First-principles data

Within r2SCAN, CrVO4-type GaPO4 (Cmcm) is found to have a theoretical density of 4.43 g/cc, a decomposition energy ΔEd (compound minus competing phases) of 29 meV atom⁻¹ and a cohesive energy of 5.21 eV/atom. When GaPO4 (P3121) is measured, the density is 3570 kg/m³.
Within r2SCAN, SrCa2Al2N4 (Pnna) is found to have a bulk modulus of 101 GPa.